Calculated properties

Compound, Symmetry, Case, Method, Remark, Result
AlPd3, #225, -, HSE06, -, D(E) averaged from about 0.2 eV below to about 0.2 eV above EF 0.273 states/eV per atom; avg. Fermi velocity vF 8.592 10⁵ m/s
Te2SeSO8, Cm, -0.8% uniaxial strain along [100], r²SCAN, -, hole effective mass (harmonic mean over directions) 3.436 m₀; strain energy 0.420 meV per atom; axial stress under uniaxial loading (tensile positive) -0.716 GPa
CNNbV, #12, at 3 GPa, r²SCAN, -, cell volume per atom 10.0 Å³/atom
Ba3Cr2O8, #166, (10-10) plane strained biaxially by +0.75%, r²SCAN, -, direction-averaged in-plane stress σip (positive for tension) 1.005 GPa
TiNiCu2, P4/nmm, -, HSE06, without LO-TO splitting, highest optical phonon frequency at Γ 287 cm-1
Pt3Ir2Co5, P3m1, -, r²SCAN, -, D(E) averaged from about 0.2 eV below to about 0.2 eV above EF 0.940 states/eV per atom; spin polarisation near the Fermi level -34.86 %; highest spin moment of any atom 2.053 μ_B
Ag2HgSeSiTe3, #8, "ordered, space group Cm, 67% unlike pairs", r²SCAN, -, cell volume per atom 30.1 Å³/atom
Ag3Mn3VS8, R-3m, -, PBEsol+DMFT, -, largest long-lived d-shell local moment in the paramagnetic state 3.505 μ_B; maximum equal-time d-shell moment 3.698 μ_B